Simulation summary

4H-SiC, defect pair of a S atom occupying a C lattice site and a vanadium atom occupying a Si lattice site, 4H polytype, charge 0, spin 3/2, on the quasi-cubic site of C and the quasi-cubic site of Si, about Cs symmetry, nucleus: V with 4 C at 2.02 to 2.49 Å and 1 S at 2.30 Å, part of the defect and with the most spin by r²SCAN on HSE06 geometries (remark: transition-metal guests' couplings missed their lab check; the orbital term is left out, and may be large) → isotropic part of the ⁵¹V A tensor -35.5 MHz, dipolar ⁵¹V hyperfine coupling T (A∥ = a_iso + 2T) -7.23 MHz